DFT results

crystal	system	theory	remark	ZPE correction to the reaction energy toward the non-interacting products [eV]
Mo(110) with a terrace Cl coverage of 5.4 nm⁻²	etch step *MoOCl + *Cl → MoOCl2(g) (the Mo is an adatom, and takes Cl from the terrace), 1.12 nm² cell	r2SCAN+rVV10	the open-shell product is less sure	-0.04